We ran M06-SX on SiTe (Cmc2₁, #36) and found that its calculated minimum vertical band gap is 1.203 eV.
When K₃VS₂Se₂ (Cmm2, #35) is calculated with DFT (PBEsol), the static k value is 3.
When CaAg₂Ge₂ (I4/mmm, #139) (ε_[110] = -1%, uniaxial) is calculated with OFR2, the electronic DOS in a window of about ±0.2 eV centered on the Fermi energy is 0.293 states/eV per atom, the elastic strain energy is 0.435 meV atom⁻¹ and the uniaxial tensile stress (negative in compression) is -0.729 GPa.
We ran DFT-LDA on Ti2Pd2NiCuZn2 (P-4m2) and found that its electronic DOS in a window of about ±0.2 eV centered on the Fermi energy is 0.792 states/eV per atom.
We ran vdW-DF3-opt1 on Hf2SnS6 (C2/m) and found that its average volume per atom is 22 Å³ per atom.
When V₂GeC MAX phase is calculated with HSE06 hybrid DFT, the average volume per atom is 11 Å³ per atom.
When Ba₅Sb₂OTe (P4/mmm, #123) is calculated with r2SCAN meta-GGA, the calculated Eg is 0.9 eV.
We ran HSE12s+SOC on CaLiLuIn (F4̄3m, #216) and found that its bulk modulus K is 40 GPa.
When WTeO6 (R-3) is calculated with HSE06 hybrid DFT, the calculated Eg is 3.4 eV.
When InScMo₂O₈ (P3̄m1, #164) is calculated with r2SCAN meta-GGA, the D_calc is 3.726 g/cm3, the mean distance to the closest neighbouring atom is 1.881 Å, the lattice constant a is 5.818 Å, the c-axis lattice parameter is 7.293 Å and the average distance from the Sc site to its 6 nearest neighbors is 2.089 Å.
We ran r2SCAN meta-GGA on BSiPN₄ (R3, #146) and found that its electron band mass is 1.56 m_e.
When Ca₂SnSe₂S (Imm2, #44) is calculated with DFT-LDA (remark: doubtful), the electron band mass is 0.16 m_e.
When MnIr₂Al₃ (P4/mmm, #123) is calculated with DFT (PBEsol), the bulk modulus K is 205 GPa.
When Ti₂TaGe₆ (C222, #21) is calculated with r2SCAN meta-GGA, the average volume per atom is 16 Å³ per atom.
When Na₄H₄TeSSe₂ (Cm, #8) is calculated with optPBE-vdW, the calculated Eg is 2.6 eV.
When In₄NP₂As (P3m1, #156) is calculated with HSE06 hybrid DFT, the wavenumber of the lowest-lying optical phonon at the Brillouin zone centre (negative if imaginary) is 39.52 cm^-1.